First-principles data

Task: estimate the DFT (PBE) result for NiPtFe2 in P2/m, #10 (-1.5% uniaxial strain along [010]).
Answer: length of lattice vector a 4.500 angstrom, b 2.623 angstrom, lattice parameter c 4.555 angstrom, calculated density 11.94 g/cc, average nearest-neighbor distance ⟨dNN⟩ 2.604 angstrom and shortest Ni–neighbor distance in the first coordination shell 2.604 angstrom